Calculated properties

HSE06 hybrid DFT gives a Pd-for-Cd substitution (Pd_Cd) in zinc-blende cadmium(II) sulfide (remark: less sure for a partly filled d or f shell) a (0/-1) charge transition level above the VBM of 1.53 eV and a (0/-1) charge transition level below the CBM of 0.57 eV. DD-RSH-CAM predicts that the Au interstitial (Au_i) in ordered Hf0.5Zr0.5O2 (space group #65) (remark: a lower state may be missing; spin-orbit coupling matters here, and is left out; the carriers may be the host's own; less sure for a partly filled d or f shell; this method missed its lab check) has a (+3/+1) charge transition level above the VBM of 2.52 eV, a (+3/+1) charge transition level below the CBM of 4.00 eV, a (+1/-1) charge transition level above the VBM of 4.69 eV and a (+1/-1) charge transition level below the CBM of 1.84 eV. DD-RSH-CAM gives an Ir-for-Al substitution (Ir_Al) in yttrium aluminum garnet (Y3Al5O12) (on the 16a site with 6 O neighbours at a mean 1.92 Å) (remark: spin-orbit coupling matters here, and is left out; less sure for a partly filled d or f shell; the host's gap may be too wide) a (+2/+1) charge transition level above the VBM of 2.28 eV, a (+2/+1) charge transition level below the CBM of 5.79 eV, a (+1/0) charge transition level above the VBM of 3.60 eV and a (+1/0) charge transition level below the CBM of 4.48 eV. DD-RSH-CAM + a hydrogenic model with r²SCAN's band mass gives the H interstitial (H_i) in trigonal tellurium (remark: an unsure finite-size correction; spin-orbit coupling matters here, and is left out; this method missed its lab check) a (+1/0) charge transition level above the VBM of 0.41 eV and a (+1/0) charge transition level below the CBM of 0.00 eV. DD-r²SCAN predicts that a Ta-for-Ga substitution (Ta_Ga) in zinc-blende gallium(III) phosphide (net spin 2 μB at charge 0 and 1 μB at charge -1) (remark: the spin is unsure) has a (0/-1) charge transition level above the VBM of 2.22 eV and a (0/-1) charge transition level below the CBM of 0.13 eV. r2SCAN meta-GGA predicts that the complex formed by an As-for-N substitution and a Ca-for-Ga substitution (As_N–Ca_Ga) in wurtzite gallium(III) nitride (space group #186) (in its lowest form at each charge) (remark: not checked against measurements) has a (+2/+1) charge transition level above the VBM of 0.16 eV, a pressure coefficient of the (+2/+1) charge transition level with respect to the valence band edge of 5 meV/GPa and a d(EC − ET)/dp, +2/+1 level of 30 meV/GPa. r2SCAN meta-GGA predicts that a Ru-for-Si substitution (Ru_Si) in 4H-carborundum (on the hexagonal site of Si, net spin 0 μB at charge 0 and 1 μB at charge -1) (remark: this method missed its lab check) has a (0/-1) charge transition level above the VBM of 2.35 eV and a (0/-1) charge transition level below the CBM of 0.26 eV. HSE06 hybrid DFT predicts that a Pt-for-Ti substitution (Pt_Ti) in rutile titania (space group #136) (net spin 0 μB at charge 0 and 1 μB at charge -1) (remark: depends on the cell's size) has a (0/-1) charge transition level above the VBM of 2.88 eV and a (0/-1) charge transition level below the CBM of 0.54 eV. HSE06 hybrid DFT gives the C interstitial (C_i) in tetragonal zirconium oxide (remark: a lower state may be missing; the host's gap may be too narrow; this method missed its lab check) a (+4/-2) charge transition level above the VBM of 3.69 eV and a (+4/-2) charge transition level below the CBM of 2.02 eV. HSE06 hybrid DFT gives Te on W's site in free-standing monolayer 2H-WTe2 (remark: a charge is only barely stable; such values missed their lab check) a (+1/0) charge transition level above the VBM of 0.13 eV, a (+1/0) charge transition level below the CBM of 1.40 eV and a position of the +1/0 defect transition level relative to E_vac of -4.87 eV. r²SCAN+rVV10 with HSE06 band edges + a hydrogenic model with r²SCAN's band mass gives a C-for-Sb substitution (C_Sb) in ordered AlSb0.75As0.25 (space group #215) (an ordered alloy) (remark: spin-orbit coupling matters here, and is left out; this method missed its lab check) a (0/-1) charge transition level above the VBM of 0.06 eV and a (0/-1) charge transition level below the CBM of 1.36 eV. r2SCAN meta-GGA gives an As-for-O substitution (As_O) in c-indium sesquioxide (net spin 0 μB at charge +5 and 1 μB at charge +4, in a metastable form at charge +5) (remark: it has rearranged away from the named sites; one charge is never the lowest (negative U); an unsure charge correction; this method missed its lab check) a (+5/+4) charge transition level above the VBM of 0.69 eV and a (+5/+4) charge transition level below the CBM of 0.98 eV. DD-r²SCAN predicts that Be on Al's site in α-Al2O3 (space group R-3c) (net spin 2 μB at charge +1 and 1 μB at charge 0) has a (+1/0) charge transition level above the VBM of 1.90 eV and a (+1/0) charge transition level below the CBM of 8.25 eV. DD-RSH-CAM predicts that the Pt interstitial (Pt_i) in ordered GeSe0.25S0.75 (space group #2) (an ordered alloy) (remark: a lower state may be missing; spin-orbit coupling matters here, and is left out; less sure for a partly filled d or f shell; this method missed its lab check) has a (+2/0) charge transition level above the VBM of 0.44 eV and a (+2/0) charge transition level below the CBM of 1.13 eV. DD-RSH-CAM predicts that an Ag-for-Si substitution (Ag_Si) in ZrSiO4 (zirconium orthosilicate) (space group #141) (remark: not converged with the cell's size; less sure for a partly filled d or f shell; the carriers may be the host's own; a charge may not be stable) has a (+3/+2) charge transition level above the VBM of 1.10 eV and a (+3/+2) charge transition level below the CBM of 6.90 eV. rev-vdW-DF2 predicts that Ni_ad on free-standing ML β-Sb (remark: such values missed their lab check) has a (0/-1) charge transition level above the VBM of 1.48 eV, a (0/-1) charge transition level below the CBM of -0.26 eV and a position of the 0/-1 defect transition level relative to E_vac of -3.48 eV. HSE06 hybrid DFT predicts that an As-for-O substitution (As_O) in orthorhombic lead zirconium oxide (on the 4e site with 2 Zr + 2 Pb neighbours at a mean 2.33 Å) (remark: an unsure finite-size correction; the host's gap is unsure; not checked against measurements) has a (+7/+5) charge transition level above the VBM of 1.44 eV and a (+7/+5) charge transition level below the CBM of 2.49 eV. DD-RSH-CAM predicts that a Sr-for-In substitution (Sr_In) in hexagonal indium(III) nitride (remark: an unsure finite-size correction; a charge may not be stable; this method missed its lab check) has a (0/-1) charge transition level above the VBM of 0.63 eV and a (0/-1) charge transition level below the CBM of 0.05 eV. r²SCAN+rVV10 with HSE06 band edges gives an Ag-for-Al substitution (Ag_Al) in ordered In0.75Al0.25As (space group #215) (an ordered alloy) (remark: not converged with the cell's size; spin-orbit coupling matters here, and is left out; less sure for a partly filled d or f shell) a (0/-1) charge transition level above the VBM of 0.23 eV and a (0/-1) charge transition level below the CBM of 0.80 eV. r2SCAN meta-GGA gives Rh on Ga's site in zinc-blende GaAs (space group F-43m) (in its lowest form at each charge) (remark: the spin is unsure) a (+1/0) charge transition level above the VBM of 0.29 eV, a pressure coefficient of the (+1/0) charge transition level with respect to the valence band edge of -1 meV/GPa and a d(EC − ET)/dp, +1/0 level of 112 meV/GPa. r2SCAN meta-GGA predicts that the complex formed by a substitutional Au dopant and a native Si interstitial (Au_Si–Si_i) in diamond cubic elemental silicon (net spin 1 μB at charge 0 and 0 μB at charge -1, in a metastable form at charge 0) (remark: it has rearranged away from the named sites; one charge is never the lowest (negative U); this method missed its lab check) has a (0/-1) charge transition level above the VBM of 0.39 eV and a (0/-1) charge transition level below the CBM of 0.38 eV. DD-r²SCAN gives an oxygen divacancy (V_O–V_O) in α-quartz silicon dioxide (net spin 1 μB at charge +1 and 0 μB at charge 0, in a metastable form at charge 0) (remark: one charge is never the lowest (negative U)) a (+1/0) charge transition level above the VBM of 7.14 eV and a (+1/0) charge transition level below the CBM of 3.44 eV. G₀W₀@r²SCAN + r²SCAN+rVV10 relaxation energies predicts that the Co interstitial (Co_i) in As2Se3 (arsenic(III) selenide) (space group #12) (remark: a lower state may be missing; less sure for a partly filled d or f shell; a charge may not be stable; not converged with the cell's size; not checked against measurements) has a (+3/+2) charge transition level above the VBM of 0.29 eV. G₀W₀@r²SCAN + r²SCAN relaxation energies gives a Rh-for-Si substitution (Rh_Si) in Si2CN4 (silicon carbodiimide nitride) (space group #41) (remark: less sure for a partly filled d or f shell; the host's gap may be too narrow; not converged with the cell's size; not checked against measurements) a (+1/0) charge transition level above the VBM of 1.47 eV, a (0/-1) charge transition level above the VBM of 2.77 eV and a (-1/-2) charge transition level above the VBM of 4.42 eV. DD-RSH-CAM gives a W-for-Ga substitution (W_Ga) in ordered Ga0.75Al0.25P (space group #215) (an ordered alloy) (remark: spin-orbit coupling matters here, and is left out; less sure for a partly filled d or f shell) a (+1/0) charge transition level above the VBM of 1.29 eV, a (+1/0) charge transition level below the CBM of 1.09 eV, a (0/-1) charge transition level above the VBM of 1.90 eV and a (0/-1) charge transition level below the CBM of 0.48 eV. G₀W₀@r²SCAN + r²SCAN relaxation energies predicts that a K-for-In substitution (K_In) in ordered In0.5Al0.5P (space group #115) (remark: not converged with the cell's size; not checked against measurements) has a (-1/-2) charge transition level above the VBM of 1.33 eV. r²SCAN+rVV10 + SOC gives Si replacing one Ge atom in isolated 1L puckered GeSe (remark: such values missed their lab check) a (+1/0) charge transition level above the VBM of -0.21 eV, a (+1/0) charge transition level below the CBM of 1.77 eV and a position of the +1/0 defect transition level relative to E_vac of -5.18 eV. r2SCAN meta-GGA gives the complex formed by a substitutional Sn dopant and the H interstitial (Sn_C–H_i) in C (carbon) (space group #227) (net spin 0 μB at charge +1 and 1 μB at charge 0) (remark: the pair isn't bound at some charges; this method missed its lab check) a (+1/0) charge transition level above the VBM of 2.20 eV and a (+1/0) charge transition level below the CBM of 2.16 eV. G₀W₀@r²SCAN + r²SCAN relaxation energies gives interstitial Zn in MgAl2O4 spinel (space group Fd-3m) (remark: a lower state may be missing; the host's gap may be too narrow; not converged with the cell's size; not checked against measurements) a (+2/0) charge transition level above the VBM of 7.01 eV. DD-r²SCAN gives Sc on Al's site next to a vacancy of Al in wurtzite AlN (space group P63mc) (in its lowest form at each charge) (remark: not checked against measurements) a (-1/-2) charge transition level above the VBM of 3.00 eV, a pressure coefficient of the (-1/-2) charge transition level with respect to the valence band edge of 6 meV/GPa and a d(EC − ET)/dp, -1/-2 level of 38 meV/GPa. DD-RSH-CAM predicts that an Au-for-La substitution (Au_La) in rhombohedral lanthanum aluminum oxide (remark: spin-orbit coupling matters here, and is left out; less sure for a partly filled d or f shell; r2SCAN misplaces the host's 4f levels; a lower state may be missing; the host's gap may be too wide) has a (+1/0) charge transition level above the VBM of 1.28 eV, a (+1/0) charge transition level below the CBM of 5.14 eV, a (0/-2) charge transition level above the VBM of 2.22 eV and a (0/-2) charge transition level below the CBM of 4.20 eV. HSE06 hybrid DFT gives a vanadium-for-Hf substitution in 1T-hafnium disulphide (space group #164) (remark: less sure for a partly filled d or f shell; a charge may not be stable; this method missed its lab check) a (-1/-2) charge transition level above the VBM of 1.77 eV and a (-1/-2) charge transition level below the CBM of 0.09 eV.